Simulation summary

NiCr2B2 [Immm, #71] / PBEsol / cell volume per atom: 8.6 Å^3/atom
TaTi3N [Pm-3m, #221] / HSEsol / cell volume per atom: 14.0 Å^3/atom
AgCu3Sb4 [Cm, #8] / PET-OMat-S (machine-learned potential) / cell volume per atom: 20.2 Å^3/atom
Cu2AsSe2S [Cmc21, #36] / PET-OMat-S (machine-learned potential) / cell volume per atom: 22.5 Å^3/atom
AuPdTi4 [P4/mmm, #123] / r2SCAN / cell volume per atom: 16.5 Å^3/atom
Zr2ThO6 [C2/m, #12] / SG4 / cell volume per atom: 14.5 Å^3/atom
Bi2Sb6Te9S3 [Pm, #6] / MACE-MPA-0 (machine-learned potential) / cell volume per atom: 35.9 Å^3/atom
InCaN [P4/nmm, #129] / PET-OMAD-S (machine-learned potential) / cell volume per atom: 17.9 Å^3/atom
Hf2Ir [I4/mmm] / SG4 / cell volume per atom: 18.2 Å^3/atom
CrW4NbTiTa [Cm, #8] / PBEsol / cell volume per atom: 15.5 Å^3/atom
WTa3N4 [C2, #5] / r2SCAN / cell volume per atom: 10.6 Å^3/atom
chalcopyrite ZnSnN2 [I-42d] / HSE06 / cell volume per atom: 13.5 Å^3/atom
Cd2Pb4S3Se3 [C2/m, #12] / PBEsol / cell volume per atom: 25.0 Å^3/atom
B4PN3 [Imm2, #44] / rev-vdW-DF2 / cell volume per atom: 10.8 Å^3/atom
Be2SiGePSbAs2 [P1, #1] / PBEsol / cell volume per atom: 19.8 Å^3/atom
Ga3PtLa [I4mm, #107] / PBEsol / cell volume per atom: 19.6 Å^3/atom
Ti2SiAsTe2 [P-4m2] / LDA / cell volume per atom: 19.5 Å^3/atom
HfP2O6ClF [P3m1, #156] / r2SCAN+D3(BJ) / cell volume per atom: 15.4 Å^3/atom
InCa3N3 [P63/m, #176] / HSE06 / cell volume per atom: 17.2 Å^3/atom
Ga2InAg3Se6 [C2/m, #12] / PBEsol / cell volume per atom: 20.3 Å^3/atom
Cs3H2F [Immm, #71] / r2SCAN+D3(BJ)-ATM+SOC / cell volume per atom: 29.6 Å^3/atom
ordered Mg1.5Zn4.5Al [Immm, #71] / r2SCAN / cell volume per atom: 16.4 Å^3/atom
ZnCu2GeS2Te2 [P1, #1] / r2SCAN / cell volume per atom: 22.5 Å^3/atom
Al5PAsSb3 [R3m] / MACE-MPA-0 (machine-learned potential) / cell volume per atom: 26.4 Å^3/atom